With PBEsol, we obtain for HfSnO$_4$ in No. 14 a density of 8.123 g cm⁻³, a ⟨d$_{NN}$⟩ of 2.065 Å, a lattice constant a of 5.780 Å, a b of 4.790 Å, a c lattice constant of 5.762 Å and a cell angle beta (conventional cell) of 112.2 degrees. With PBE, we obtain for ordered InGa$_{0.5}$Al$_{0.5}$Se$_3$ in No. 187 a density of 5.228 g cm⁻³, a ⟨d$_{NN}$⟩ of 2.605 Å, a lattice constant a of 4.233 Å, a c lattice constant of 16.38 Å and a mean first-shell distance at the Se site of 2.642 Å. With PBEsol, we obtain for Sr$_2$GeMnO$_6$ in No. 164 (remark: not the ground state) a density of 5.357 g cm⁻³, a ⟨d$_{NN}$⟩ of 2.062 Å, a lattice constant a of 5.437 Å, a c lattice constant of 4.829 Å and an average of the 6 shortest interatomic distances from the Ge site of 1.907 Å. With PBEsol, we obtain for coloradoite (HgTe) (+1.6% uniaxial strain along [001]) a density of 7.851 g cm⁻³, a ⟨d$_{NN}$⟩ of 2.825 Å, a shortest Hg nearest-neighbour distance of 2.825 Å, a longest Hg–neighbour distance in the first coordination sphere of 2.825 Å and an average strain perpendicular to the loading direction of -0.658 %. Experiment gives unstrained HgTe (F-43m) a density of 8.2 g/cm³ (300 K).